Simulation summary

[DFT-r2SCAN] Cu2Se2TeZr [C2/m]: electron effective mass along b = 0.34 m_e, effective mass of electrons at an angle of 12° to the normal of the (100) plane = 1.2 m_e, effective mass of electrons at an angle of 12° to the crystallographic c axis = 2.2 m_e
[r²SCAN+rVV10] At2Sn [P63mc]: in-plane (ab) electron effective mass = 0.18 m_e, electron effective mass along the c axis = 0.42 m_e
[r²SCAN+rVV10] C11H9BrN2O2 [P-1]: effective mass mn* for electrons 4° away from [1−11] = 2.1 m_e, electron m* at 25° relative to the a axis = 7.4 m_e, effective mass mn* for electrons 10° away from [1−1−1] = 34 m_e
[DFT-r2SCAN] AuKO [I4/mmm]: in-plane (ab) electron effective mass = 0.45 m_e, electron effective mass along the c axis = 1.3 m_e
[r²SCAN+rVV10] Bi2O4Ra [C2/m]: electron effective mass along b = 0.27 m_e, electron effective mass along the c axis = 0.59 m_e, electron m* (∥ a) = 2.5 m_e
[r²SCAN+rVV10] BiEu2Rb2Sb [P4mm]: in-plane (ab) electron effective mass = 1.0 m_e, electron effective mass along the c axis = 0.65 m_e
[DFT-r2SCAN] CuRbS2SeTi [P21/m]: electron effective mass along b = 0.61 m_e, effective mass of electrons at an angle of 9° to the normal of the (100) plane = 3.9 m_e, effective mass of electrons at an angle of 9° to the crystallographic c axis = 11 m_e
[DFT-r2SCAN] Ca7MnN6 [Pbcn]: electron effective mass along the c axis = 2.9 m_e, electron m* (∥ a) = 5.4 m_e
[r²SCAN+U] Cs2UBr5F [Cm]: electron m* at 3° relative to the a axis = 10 m_e, electron effective mass along b = 26 m_e, electron effective mass at 3° from c* = 27 m_e
[r²SCAN+rVV10] C13H12N4O2S2 [P-1]: me* at 16° from b = 15 m_e, effective mass of electrons at an angle of 18° to the normal of the (100) plane = 21 m_e, electron effective mass at 11° from c* = 32 m_e
[DFT-r2SCAN] K2PO2N [Cmcm]: electron m* (∥ a) = 0.46 m_e, electron effective mass along b = 0.53 m_e, electron effective mass along the c axis = 0.62 m_e
[r²SCAN+rVV10] AuLaSTe [Pbcm]: electron effective mass along b = 0.38 m_e, electron effective mass along the c axis = 0.47 m_e, electron m* (∥ a) = 2.5 m_e
[r²SCAN+rVV10] ScTe6Tl3Y2 [C2/m]: electron m* (∥ a) = 0.48 m_e, electron effective mass along b = 0.65 m_e, electron effective mass perpendicular to the ab plane = 12 m_e
[r²SCAN+rVV10] C21H16O3 [P21]: electron effective mass along b = 14 m_e, effective mass of electrons at an angle of 3° to the normal of the (100) plane = 21 m_e
[r²SCAN+U] ZnMoF6 [P-31c]: electron effective mass along the c axis = 4.3 m_e
[r²SCAN+U] Mn5O8Sn [P1]: electron m* at 4° relative to the a axis = 0.66 m_e, effective mass mn* for electrons 12° away from [01−1] = 0.82 m_e, electron effective mass m* along a direction tilted 15° from the reciprocal axis b* = 0.96 m_e
[DFT-r2SCAN] Ca3O12PbTi4 [Pm]: me* along [10−1] = 0.66 m_e, electron effective mass along b = 0.74 m_e
[r²SCAN+U] Ag5F12Ni2 [C2/m]: electron effective mass along b = 1.2 m_e, effective mass of electrons at an angle of 16° to the crystallographic c axis = 13 m_e, effective mass of electrons at an angle of 16° to the normal of the (100) plane = 38 m_e
[r²SCAN+rVV10] C5H6N4O [P21]: effective mass of electrons at an angle of 2° to the normal of the (100) plane = 4.3 m_e, electron effective mass along b = 8.6 m_e, effective mass of electrons at an angle of 2° to the crystallographic c axis = 10 m_e
[r²SCAN+rVV10] C2H8ONI [P-1]: me* at 14° from b = 0.53 m_e, effective mass of electrons at an angle of 30° to the normal of the (100) plane = 0.57 m_e, electron effective mass at 16° from c* = 1.1 m_e
[r²SCAN+rVV10] Ba2YScS5 [Cmc21]: electron m* (∥ a) = 0.36 m_e, electron effective mass along the c axis = 0.51 m_e, electron effective mass along b = 1.2 m_e
[DFT-r2SCAN] Al2BaO4 [Pnma]: electron effective mass along b = 0.21 m_e, electron m* (∥ a) = 1.9 m_e, electron effective mass along the c axis = 37 m_e
[DFT-r2SCAN] CaP7 [P21/c]: electron m* at 12° relative to the a axis = 0.59 m_e, electron effective mass along b = 0.62 m_e, electron effective mass at 12° from c* = 1.1 m_e
[r²SCAN+rVV10] C9H11BO4 [P-1]: electron m* at 5° relative to the a axis = 2.3 m_e, effective mass mn* for electrons 7° away from [01−1] = 7.0 m_e, effective mass mn* for electrons 15° away from [011] = 22 m_e
[r²SCAN+rVV10] CaP2Sr2 [Ibam]: electron effective mass along b = 0.36 m_e, electron m* (∥ a) = 0.77 m_e, electron effective mass along the c axis = 0.79 m_e
[r²SCAN+rVV10] CsI3Sr [Cmcm]: electron m* (∥ a) = 0.36 m_e, electron effective mass along b = 0.66 m_e, electron effective mass along the c axis = 1.5 m_e
[r²SCAN+rVV10] C18H16Cl2N2O10 [P-1]: electron m* at 12° relative to the a axis = 3.3 m_e, effective mass mn* for electrons 16° away from [110] = 6.2 m_e, electron effective mass at 5° from c* = 48 m_e
[DFT-r2SCAN] CeO8PbSr4 [P2/m]: electron effective mass along b = 0.54 m_e, electron m* (∥ a) = 0.76 m_e, electron effective mass along the c axis = 5.0 m_e
[r²SCAN+rVV10] FO2V [Pnma]: electron effective mass along b = 2.4 m_e, electron effective mass along the c axis = 7.6 m_e, electron m* (∥ a) = 13 m_e
[r²SCAN+rVV10] CdI2-type I2Mg: in-plane (ab) electron effective mass = 0.40 m_e, electron effective mass along the c axis = 1.4 m_e
[r²SCAN+U+rVV10] MnPaBr6 [R-3]: in-plane (ab) electron effective mass = 7.3 m_e, electron effective mass along the c axis = 4.2 m_e
[r²SCAN+rVV10] S3SeVY [P-1]: electron effective mass along b = 1.2 m_e, effective mass of electrons at an angle of 2° to the normal of the (100) plane = 2.6 m_e, electron effective mass perpendicular to the ab plane = 39 m_e